CsAuBr2I (I4/mmm): calculated and measured properties

Lattice constant c. In the lab it is 11.407 Å (tetragonal distorted perovskite, powder X-ray diffraction). Calculations give 12.04 Å with r2SCAN.

Lattice constant a. Measurements give 7.849 Å (tetragonal distorted perovskite, powder X-ray diffraction). Calculations give 7.951 Å with r2SCAN.